{"compound": "rhombohedral ZnBa2TeO6", "space_group": "R-3m", "method": "r²SCAN+rVV10", "density [g/cm^3]": 6.72, "cohesive energy [eV atom⁻¹]": 4.86}
{"compound": "hexagonal lanthanum nickel tin hydride LaNiSnH2", "space_group": "P6_3/mmc", "system": "(10-13) face, non-spin-polarized", "method": "r2SCAN", "E_vac − EF [eV]": 3.5}
{"compound": "NaAl3Ge", "space_group": "P4/nmm", "method": "r²SCAN+rVV10", "modulus of rigidity [GPa]": 32, "Young modulus [GPa]": 81}
{"compound": "monoclinic CuTa2O6 (copper(II) tantalate)", "space_group": "P2_1/c", "method": "HSE06", "ΔEf [eV atom⁻¹]": -2.4}
{"compound": "tetragonal RuO2 (ruthenium oxide)", "space_group": "I4/m", "method": "a learned potential, on slabs that it relaxed and DFT didn't", "area-weighted surface energy of the Wulff shape (MLIP-relaxed slabs, no DFT relaxation) [J m⁻²]": 1.16, "relative area of the predominant {hkl} family on the equilibrium crystal shape (ECS), from MLIP-optimized slabs without DFT reoptimization [%]": 32, "equilibrium morphology flatness from MLFF-optimised slabs without DFT re-optimisation": 1, "Wulff shape elongation (MLIP-relaxed slabs, no DFT relaxation)": 1.37, "sphericity Ψ of the Wulff construction from slabs optimized with a machine-learned interatomic potential and not with DFT": 0.93}
{"compound": "tetragonal indium aluminum nitride InAl4N5", "space_group": "I-4", "system": "temperature: 1600", "method": "PET-MAD", "CTE anisotropy Δα (max − min over a, b and c) between 300 K and 1600 K, from MD using a universal MLIP [ppm/°C]": 0.5}
{"compound": "Mg2Cd5Sb2Te4", "space_group": "C2/c", "system": "(110) surface", "method": "r²SCAN+rVV10", "remark": "perhaps lowered by a distortion", "surface energy γ [J m⁻²]": 0.5}
{"compound": "triclinic VAg2Cs4AsTe8", "space_group": "P-1", "system": "(001) face", "method": "r²SCAN+rVV10", "IP [eV]": 4.3}
{"compound": "cubic strontium iridium oxide Sr4Ir6O19", "space_group": "I23", "method": "r2SCAN", "calculated Eg [eV]": 0.0}
{"compound": "cubic copper hafnium tantalum oxide Cu3Hf2Ta2O12", "space_group": "Pn-3", "system": "(100) face", "method": "r²SCAN+U", "remark": "may be polar", "surface energy γ [J m⁻²]": 1.5}
{"compound": "La2CeThN4", "space_group": "P2/m", "method": "r2SCAN", "largest atomic magnetic moment [Bohr magnetons]": 0.62, "magnetization [T]": 0.00, "abs(P(EF)) [%]": 0.00, "energy of the lowest non-ferromagnetic order relative to the ferromagnetic state [meV per magnetic atom]": -5}
{"compound": "W2Te2SeS", "space_group": "P21/c", "system": "start: r²SCAN", "method": "G₀W₀@r²SCAN", "minimum over k of Ec(k) − Ev(k) in r2SCAN-based G0W0 [eV]": 1.38, "energy of the minimum direct gap above Eg in r²SCAN-based G₀W₀ [eV]": 0.19}
{"compound": "GeIr2O6", "space_group": "Pmma", "method": "r2SCAN", "atomic volume [Å³ per atom]": 10}
{"compound": "rhombohedral In2Se2S", "space_group": "R-3m", "method": "HSE06", "calculated minimum direct band gap [eV]": 1.32, "calculated band gap in the presence of spin-orbit coupling [eV]": 0.81}
{"compound": "monoclinic lithium beryllium oxide Li22Be10O21", "space_group": "C2", "method": "r2SCAN", "density [g/cm^3]": 2.32, "energy relative to competing phases [meV atom⁻¹]": 28, "cohesive energy [eV atom⁻¹]": 4.84}
{"compound": "Ca4In2Te5", "space_group": "P-3m1", "method": "r2SCAN", "atomic volume [Å³ per atom]": 33}